crystal & symmetry & experiment & theory & magnetization M [μB/atom] \\
\hline
orthorhombic Ti$_{2}$Co & Cmcm & - & r2SCAN & 0.01 \\
monoclinic BeVF$_{5}$ & C2/c & - & r²SCAN+U & 0.29 \\
LaScIn & P4/nmm & - & r2SCAN & 0.35 \\
Na5V3F14 & Cccm & Na5V3F14 (chiolite): saturation moment per atom 0.0882 μB (4.2 K) & r²SCAN+U & 0.00 \\